Computed values

r2SCAN+rVV10 gives SiMe3(OH) adsorbed on bare monoclinic ZrO2(-111) (coverage 0.75 per nm², intact) (remark: not checked against measurements; at best metastable, as a reacted form is lower in r2SCAN+rVV10) an E_ads (negative for stable adsorption) of -1.73 eV.
rev-vdW-DF2 gives Rh(EtCp)(cod) adsorbed on Rh(100) (cod: 1,5-cyclooctadiene) (remark: this method missed its lab check; an adsorbed state has a lower form, perhaps behind a barrier) an adsorption energy (negative values indicate binding) of -1.96 eV and a ΔEf (vs. Rh(s), CH4(g), H2(g)) of 13.04 eV.
RPBE//rev-vdW-DF2 gives HI adsorbed on Si-terminated tetragonal WSi2(112) precovered with 14.5 F per nm² (1.24 nm² cell) (remark: the same calculation in rev-vdW-DF2 missed its lab check on clean surfaces; the surface itself rearranges; the layer rearranges into a lower form than its reference; the layer has a lower arrangement that the search missed; may include a further rebuilding of the surface) an adsorption energy (negative values indicate binding) of 0.07 eV.
rev-vdW-DF2 predicts that CH3CHO adsorbed on the Ni(111) surface (remark: this method missed its lab check) has an adsorption energy (negative values indicate binding) of -0.87 eV and a formation energy (gas-phase references: CH4, H2O, H2) of 1.68 eV.
ωB97M-V//r2SCAN+rVV10 gives O3/InAs(110), clean surface (coverage 0.64 per nm², intact) (remark: the same calculation in r2SCAN+rVV10 missed its lab check; at best metastable, as a reacted form is lower in r2SCAN+rVV10; a bond of the surface opens) an E_ads (negative for stable adsorption) of -2.50 eV.
RPBE-D3//r2SCAN+rVV10 gives PH3 adsorbed on GaN(10-10), with one F on each top Ga and one H on each top N (coverage 1.01 per nm², intact) (remark: not checked against measurements) an E_ads (negative for stable adsorption) of -0.38 eV.
rev-vdW-DF2 predicts that SiH3CH3 on Si-terminated TaSi2(10-12) with 3.9 preadsorbed N(CH3)2 per nm² (1.53 nm² cell) (remark: this method missed its lab check on clean surfaces; an adsorbed state may be short-lived) has an adsorption energy (negative values indicate binding) of -0.28 eV.
ωB97M-V//r2SCAN+rVV10 predicts that NO adsorbed on an α-cristobalite SiO2(101) slab carrying 4.9 F per nm² (coverage 0.61 per nm², intact) (remark: not checked against measurements) has an E_ads (negative for stable adsorption) of -0.17 eV.
RPBE//rev-vdW-DF2 gives AlH3(N(CH3)3) on I-precovered Mo(110), 5.3 I per nm² (1.12 nm² cell) (remark: the same calculation in rev-vdW-DF2 missed its lab check on clean surfaces; it may split as it lands) an adsorption energy (negative values indicate binding) of -0.98 eV.
r2SCAN+rVV10//rev-vdW-DF2 gives CH2CCH2 on Al/Cu-terminated η2-CuAl(001) (axis setting b < c < a) (remark: the same calculation in rev-vdW-DF2 missed its lab check) an adsorption energy (negative values indicate binding) of -2.46 eV and an energy of formation from CH4(g) and H2(g) of 2.74 eV.
HSE06-D3//r2SCAN+rVV10 predicts that SiH2(NEt2)2 adsorbed on bare β-Ga2O3(010) (coverage 0.49 per nm², intact) (remark: not checked against measurements; partly dissociated, with a bond stretched by over 18%; the surface is metastable, as it has a lower form; at best metastable, as a reacted form is lower in r2SCAN+rVV10) has an E_ads (negative for stable adsorption) of -3.05 eV.
rev-vdW-DF2 gives HfF3(ads) on HfSi(210) (Si-term., b < c < a) (remark: this method missed its lab check) an adsorption energy (negative values indicate binding) of -3.25 eV and a ΔEf (vs. Hf(s), HF(g), H2(g)) of -6.47 eV.
RPBE-D3//r2SCAN+rVV10 gives OH adsorbed on β-Si3N4(0001) with 6.0 Si-H and 6.0 NH per nm² (coverage 0.67 per nm², intact) (remark: not checked against measurements; at best metastable, as a reacted form is lower in r2SCAN+rVV10; a bond of the surface opens) an E_ads (negative for stable adsorption) of -1.06 eV.
RPBE//rev-vdW-DF2 predicts that Co(CO)4* on Al/Co-terminated CoAl(110) precovered with 4.4 H*/nm² (0.91 nm² cell) (remark: the same calculation in rev-vdW-DF2 missed its lab check on clean surfaces; it may split as it lands) has an adsorption energy (negative values indicate binding) of -2.29 eV.
r2SCAN+rVV10 gives adsorption of CHF3 on bare hexagonal La2O3(0001) (coverage 0.83 per nm², intact) (remark: not checked against measurements) an E_ads (negative for stable adsorption) of -0.39 eV.
ωB97M-V//r2SCAN+rVV10 predicts that TaCl5 on aminated monoclinic-phase HfO2(001), 3.8 μ₂-NH2 and 3.8 μ₂-OH per nm² (coverage 0.95 per nm², intact) (remark: not checked against measurements; partly dissociated, with a bond stretched by over 18%; the surface is metastable, as it has a lower form) has an E_ads (negative for stable adsorption) of -2.25 eV.
RPBE//rev-vdW-DF2 predicts that single I atom on RuSi (CsCl type) (110) terminated by both Ru and Si, with 12.3 preadsorbed O per nm² (0.97 nm² cell) (remark: the same calculation in rev-vdW-DF2 missed its lab check on clean surfaces; the surface itself rearranges; the layer rearranges into a lower form than its reference; the layer has a lower arrangement that the search missed; the search may have missed a lower arrangement of the layer; may include a further rebuilding of the surface) has an adsorption energy (negative values indicate binding) of -1.48 eV and an adsorption energy difference from the bare surface (positive if weaker) of 0.63 eV.
HSE06-D3//r2SCAN+rVV10 gives Hf(NEtMe)4 adsorbed on bare In0.5Ga0.5As(110) (coverage 0.51 per nm², intact) (remark: the same calculation in r2SCAN+rVV10 missed its lab check; the alloy is an ordered stand-in) an E_ads (negative for stable adsorption) of -2.11 eV.
r2SCAN+rVV10//rev-vdW-DF2 gives C2H6 adsorbate on Ni2Al3(10-11), Al-terminated (remark: the same calculation in rev-vdW-DF2 missed its lab check) an adsorption energy (negative values indicate binding) of -0.22 eV and an energy of formation from CH4(g) and H2(g) of 0.58 eV.
RPBE//rev-vdW-DF2 gives NiCp(NO) adsorbed on Ni/Si-terminated NiSi(111) precovered with 7.8 Ni per nm² (1.16 nm² cell) (remark: the same calculation in rev-vdW-DF2 missed its lab check on clean surfaces) an adsorption energy (negative values indicate binding) of -1.50 eV.
optB88-vdW//rev-vdW-DF2 gives atomic I adsorbed on Co/Si-terminated CoSi(100) precovered with 3.4 CO per nm² (1.17 nm² cell) (remark: the same calculation in rev-vdW-DF2 missed its lab check on clean surfaces) an adsorption energy (negative values indicate binding) of -2.76 eV and an adsorption energy difference from the bare surface (positive if weaker) of -0.07 eV.
RPBE-D3//r2SCAN+rVV10 gives SiMe3(NHSiMe3) adsorbed on hydroxylated bixbyite In2O3(111), with 3.4 bridging OH per nm² (coverage 0.56 per nm², intact) (remark: not checked against measurements) an E_ads (negative for stable adsorption) of -0.97 eV.
RPBE-D3//r2SCAN+rVV10 gives W(CO)6/AlN(10-10), clean surface (coverage 1.08 per nm², intact) (remark: not checked against measurements; at best metastable, as a reacted form is lower in r2SCAN+rVV10; a bond of the surface opens) an E_ads (negative for stable adsorption) of -3.02 eV.
ωB97M-V//r2SCAN+rVV10 gives ZnEt2 adsorbed on a free monolayer of MoSe2 (coverage 0.66 per nm², intact) (remark: not checked against measurements) an E_ads (negative for stable adsorption) of -0.59 eV.